Computed values

| compound | symmetry | theory | calculated energy gap [eV] |
|---|---|---|---|
| CaAl2Se4 | I422 | GW (G0W0 from r2SCAN) | 4.31 |
| ordered In0.5Ga0.5Te | P3m1, No. 156 | HSE06+D3 | 0.97 |